First-principles data

crystal, space group, theory, result
Bi2AgYS5, Cmc2_1, r²SCAN+rVV10, EFG tensor eigenvalue Vzz for Ag 10.1 ×10²¹ V/m²; silver electric field gradient (EFG) asymmetry parameter 0.98; EFG tensor eigenvalue Vzz for Y -1.09 ×10²¹ V/m²; yttrium electric field gradient (EFG) asymmetry parameter 0.63
PaK2Br6, P2_1/c, r²SCAN+rVV10, EFG tensor eigenvalue Vzz for K -0.53 ×10²¹ V/m²; potassium electric field gradient (EFG) asymmetry parameter 0.31; absolute value of the nuclear quadrupole coupling constant of potassium 0.776 MHz; K NQR frequency ν_NQR (highest line) 0.395 MHz
La6As2Te3S, C2/m, r²SCAN+rVV10, EFG tensor eigenvalue Vzz for As 0.92 ×10²¹ V/m²; arsenic electric field gradient (EFG) asymmetry parameter 0.50; absolute value of the nuclear quadrupole coupling constant of arsenic 6.90 MHz; As NQR frequency ν_NQR (highest line) 3.59 MHz; EFG tensor eigenvalue Vzz for S -0.59 ×10²¹ V/m²; sulfur electric field gradient (EFG) asymmetry parameter 0.20
AuPd3Sb, C2/c, r²SCAN, EFG tensor eigenvalue Vzz for Sb 4.00 ×10²¹ V/m²; antimony electric field gradient (EFG) asymmetry parameter 0.70; absolute value of the nuclear quadrupole coupling constant of antimony 52.5 MHz; Sb NQR frequency ν_NQR (highest line) 14.6 MHz
GaPd4Ca2As3, P-4m2, r²SCAN, EFG tensor eigenvalue Vzz for Ca -0.84 ×10²¹ V/m²; calcium electric field gradient (EFG) asymmetry parameter 0.80; absolute value of the nuclear quadrupole coupling constant of calcium 0.829 MHz; Ca NQR frequency ν_NQR (highest line) 0.166 MHz; EFG tensor eigenvalue Vzz for Ga -6.25 ×10²¹ V/m²; gallium electric field gradient (EFG) asymmetry parameter 0.00
AgCuMg2, P4/mmm, r²SCAN, EFG tensor eigenvalue Vzz for Mg 0.05 ×10²¹ V/m²; magnesium electric field gradient (EFG) asymmetry parameter 0.00; absolute value of the nuclear quadrupole coupling constant of magnesium 0.222 MHz; Mg NQR frequency ν_NQR (highest line) 0.067 MHz; EFG tensor eigenvalue Vzz for Cu 0.60 ×10²¹ V/m²; copper electric field gradient (EFG) asymmetry parameter 0.00
CdYKTe3, Cmcm, r²SCAN+rVV10, EFG tensor eigenvalue Vzz for Cd -4.60 ×10²¹ V/m²; cadmium electric field gradient (EFG) asymmetry parameter 0.65
AlNi3Ca2Ge4, P-4m2, r²SCAN, EFG tensor eigenvalue Vzz for Ca 1.36 ×10²¹ V/m²; calcium electric field gradient (EFG) asymmetry parameter 0.27; absolute value of the nuclear quadrupole coupling constant of calcium 1.34 MHz; Ca NQR frequency ν_NQR (highest line) 0.285 MHz; EFG tensor eigenvalue Vzz for Al -0.71 ×10²¹ V/m²; aluminum electric field gradient (EFG) asymmetry parameter 0.00